At the RPBE on rescaled r2SCAN geometries level, a freestanding 1.84-nm-thick (100)-oriented thin film of cubic Al₃Sc (scandium trialuminide) [Pm-3m] (9 atomic layers, both faces Al-terminated, 300 K, current along [010]) (remark: not checked against measurements) shows a ballistic conductance per unit width of 11.3 G₀/nm, a ballistic electrical conductance divided by cross-section area of 0.470 ×10¹⁵ S/m², a (G_bal/A)/(G_bal/A)_bulk of 0.819 and a CRTA conductivity divided by the bulk value at identical τ of 0.871.
According to DFT (r2SCAN), a freestanding 3.08-nm-thick (100)-oriented thin film of cubic Ir (iridium) [Fm-3m] (16 atomic layers, 300 K, current along [001]) (remark: not checked against measurements) has a ballistic conductance per unit width of 67.2 G₀/nm, a ballistic electrical conductance divided by cross-section area of 1.69 ×10¹⁵ S/m², a (G_bal/A)/(G_bal/A)_bulk of 0.835 and a CRTA conductivity divided by the bulk value at identical τ of 0.701.
At the PBEsol + non-self-consistent spin-orbit coupling on rescaled r2SCAN geometries level, a freestanding 0.23-nm-thick (110)-oriented thin film of cubic Ta (tantalum) [Im-3m] (1 atomic layer, 300 K, current along [001]) (remark: not checked against measurements) shows a ballistic conductance per unit width for a Fermi level shift of -0.2 eV of 7.43 G₀/nm, a ballistic conductance per unit width for a Fermi level shift of -0.1 eV of 5.81 G₀/nm, a ballistic conductance per unit width for a Fermi level shift of +0.1 eV of 7.88 G₀/nm and a ballistic conductance per unit width for a Fermi level shift of +0.2 eV of 7.93 G₀/nm.
At the PBEsol on rescaled r2SCAN geometries level, a free-standing 0.57 nm thick (110) film of CuAl2 [I4/mcm] (5 atomic layers, both faces Al-terminated and cut 1.35 Å above the next Al layer, with 4.9 Cl atoms/nm² adsorbed in an ordered layer on the top face, 300 K, current along [1-1-1]) (remark: not checked against measurements) shows a ballistic conductance per unit width of 5.84 G₀/nm, a ballistic electrical conductance divided by cross-section area of 0.799 ×10¹⁵ S/m², a (G_bal/A)/(G_bal/A)_bulk of 0.813, a CRTA conductivity divided by the bulk value at identical τ of 0.577 and a ballistic conductance relative to the clean film along the same crystal direction of 0.715.
According to RPBE on rescaled r2SCAN geometries, a freestanding 0.7-nm-thick (110)-oriented thin film of tetragonal TiAl (titanium aluminide) [P4/mmm] (indices of the four-atom cell, 5 atomic layers, both faces Al-terminated, 300 K, current along [1-10]) (remark: not checked against measurements; functionals differ widely on its moments) has a ballistic conductance per unit width for a Fermi level shift of -0.2 eV of 6.54 G₀/nm, a ballistic conductance per unit width for a Fermi level shift of -0.1 eV of 6.89 G₀/nm, a ballistic conductance per unit width for a Fermi level shift of +0.1 eV of 9.05 G₀/nm and a ballistic conductance per unit width for a Fermi level shift of +0.2 eV of 9.28 G₀/nm.
According to PBEsol on rescaled r2SCAN geometries, a freestanding 0.91-nm-thick (111)-oriented thin film of cubic Mo (molybdenum) [Im-3m] (10 atomic layers, 300 K, current along [10-1]) (remark: not checked against measurements) has a ballistic conductance per unit width of 6.85 G₀/nm, a ballistic electrical conductance divided by cross-section area of 0.587 ×10¹⁵ S/m², a (G_bal/A)/(G_bal/A)_bulk of 0.476 and a CRTA conductivity divided by the bulk value at identical τ of 0.183.
According to PBEsol + non-self-consistent spin-orbit coupling on rescaled r2SCAN geometries, a freestanding 1.06-nm-thick (110)-oriented thin film of cubic IrAl [Pm-3m] (5 atomic layers, with 7.9 O atoms/nm² adsorbed in an ordered layer on the top face, 300 K, current along [1-10]) (remark: not checked against measurements) has a ballistic conductance per unit width of 3.82 G₀/nm, a ballistic electrical conductance divided by cross-section area of 0.280 ×10¹⁵ S/m², a (G_bal/A)/(G_bal/A)_bulk of 0.913, a CRTA conductivity divided by the bulk value at identical τ of 0.678 and a ballistic conductance relative to the clean film along the same crystal direction of 0.735.
According to PBEsol on rescaled r2SCAN geometries, a freestanding 0.46-nm-thick (110)-oriented thin film of orthorhombic TiSi₂ (titanium disilicide) [Cmcm] (8 atomic layers, both faces Si-terminated and cut 0.40 Å above the next Si layer, 300 K, current along [1-10]) (remark: not checked against measurements) has a ballistic conductance per unit width for a Fermi level shift of -0.2 eV of 1.80 G₀/nm, a ballistic conductance per unit width for a Fermi level shift of -0.1 eV of 3.10 G₀/nm, a ballistic conductance per unit width for a Fermi level shift of +0.1 eV of 3.82 G₀/nm and a ballistic conductance per unit width for a Fermi level shift of +0.2 eV of 2.97 G₀/nm.
According to RPBE on rescaled PBEsol geometries, a freestanding 1.06-nm-thick (10-10)-oriented thin film of hexagonal Co (cobalt) [P6₃/mmc] (10 atomic layers, both faces Co-terminated and cut 0.71 Å above the next layer, 300 K, current along [1-210]) (remark: not checked against measurements) has a ballistic conductance per unit width for a Fermi level shift of -0.2 eV of 16.6 G₀/nm, a ballistic conductance per unit width for a Fermi level shift of -0.1 eV of 16.4 G₀/nm, a ballistic conductance per unit width for a Fermi level shift of +0.1 eV of 16.2 G₀/nm and a ballistic conductance per unit width for a Fermi level shift of +0.2 eV of 17.1 G₀/nm.
According to RPBE on rescaled r2SCAN geometries, a freestanding 0.55-nm-thick (100)-oriented thin film of orthorhombic IrSi (iridium monosilicide) [Pnma] (6 atomic layers, both faces Si-terminated and cut 1.00 Å above the next Ir layer, 300 K, current along [001]) (remark: not checked against measurements) has a ballistic conductance per unit width of 3.06 G₀/nm, a ballistic electrical conductance divided by cross-section area of 0.424 ×10¹⁵ S/m², a (G_bal/A)/(G_bal/A)_bulk of 1.31 and a CRTA conductivity divided by the bulk value at identical τ of 1.54.
According to PBEsol on rescaled r2SCAN geometries, a freestanding 0.43-nm-thick (112)-oriented thin film of tetragonal TaP (tantalum phosphide) [I4₁md] (4 atomic layers, unlike faces with the top one Ta-terminated, 300 K, current along [11-1]) (remark: not checked against measurements; very sensitive to the Fermi level) has a ballistic conductance per unit width of 0.389 G₀/nm, a ballistic electrical conductance divided by cross-section area of 0.0698 ×10¹⁵ S/m², a (G_bal/A)/(G_bal/A)_bulk of 2.23 and a CRTA conductivity divided by the bulk value at identical τ of 1.83.
According to DFT (r2SCAN), a freestanding 1.82-nm-thick (110)-oriented thin film of cubic NiAl (nickel monoaluminide) [Pm-3m] (9 atomic layers, 300 K, current along [1-10]) (remark: not checked against measurements) has a ballistic conductance per unit width for a Fermi level shift of -0.2 eV of 21.4 G₀/nm, a ballistic conductance per unit width for a Fermi level shift of -0.1 eV of 21.3 G₀/nm, a ballistic conductance per unit width for a Fermi level shift of +0.1 eV of 20.6 G₀/nm and a ballistic conductance per unit width for a Fermi level shift of +0.2 eV of 21.1 G₀/nm.